Computed values

- Nb$_{2}$FeGa$_{3}$ [P6$_{3}$/mmc, #194]: r²SCAN nearest neighbours (Fe–Ga) 2.49 Å, nearest neighbours (Nb–Ga) 2.92 Å
- Ta$_{2}$Pd$_{8}$Al [Immm, #71]: r²SCAN nearest neighbours (Pd–Al) 2.38 Å, nearest neighbours (Pd–Pd) 2.68 Å, nearest neighbours (Ta–Pd) 2.71 Å
- Na5TaO5 [C2/c]: r²SCAN nearest neighbours (Ta–O) 1.89 Å, nearest neighbours (Na–O) 2.27 Å
- Ba3ScIn4 [P4/mmm]: r²SCAN nearest neighbours (In–In) 3.10 Å, nearest neighbours (Sc–In) 3.14 Å, nearest neighbours (Ba–In) 3.67 Å
- RbCrTeO$_{6}$ [P312, #149]: r²SCAN nearest neighbours (Cr–O) 1.86 Å, nearest neighbours (Te–O) 1.93 Å, nearest neighbours (Rb–O) 2.91 Å
- SrTiIr [P4/nmm, #129]: r²SCAN nearest neighbours (Ti–Ir) 2.52 Å, nearest neighbours (Sr–Ir) 3.35 Å
- CaCrRhP$_{2}$ [I$\bar{4}$m2, #119]: r²SCAN nearest neighbours (Cr–P) 2.38 Å, nearest neighbours (Rh–P) 2.38 Å, nearest neighbours (Ca–P) 3.07 Å
- LaY$_{3}$Te$_{6}$ [P2$_{1}$/m, #11]: r2SCAN+rVV10 nearest neighbours (Y–Te) 2.99 Å, nearest neighbours (La–Te) 3.28 Å